At the DFT-r2SCAN level, the Se_Te defect in monoclinic SbGaS2Te (Cc) (1-in-6 replacement) (remark: doubtful: it includes the strain energy of another functional's geometry) shows a substitutional energy of -0.4 eV.